DFT results

Compound & Case & Theory & Remark & Result \\
\hline
thermal ALD of Mo on Mo(110) from Mo(PhEt)2, then HCHO & doses: 10 Pa for 2 s then 100 Pa for 10 s, with 5 s purges, PhEt: ethylbenzene & a mean-field microkinetic model on rev-vdW-DF2 (worse than guessing on published processes) & this model missed its lab check; the model has no sink for the precursor's carbon, so any that stays limits growth; saturation is unsure, as dense layers rebuild the surface; no growth of Mo, with solid C favoured; that may be false, as this functional puts deposition too far uphill & net Mo growth per cycle (100 °C) 0.00 atoms/nm²; net Mo growth per cycle (200 °C) 0.00 atoms/nm²; net Mo growth per cycle (300 °C) 0.00 atoms/nm²; net Mo growth per cycle (400 °C) 0.00 atoms/nm² \\
thermal ALD of MoSi$_{2}$ on the Si-terminated (112) face of MoSi$_{2}$ in its tetragonal structure (MoBr$_{4}$ pulse, then SiCl$_{4}$ pulse, then H$_{2}$ pulse) & doses: 10 Pa for 2 s then 100 Pa for 10 s then 100 Pa for 10 s, with 5 s purges & a mean-field microkinetic model on rev-vdW-DF2 (worse than guessing on published processes) & this model missed its lab check; growth from the precursor alone may be false; some by-products' volatility is assumed; no growth of MoSi2, with solid MoBr2 favoured; that may be false, as this functional puts deposition too far uphill & net Mo growth per cycle (100 °C) 0.00 atoms/nm²; net Si growth per cycle (100 °C) 0.00 atoms/nm² \\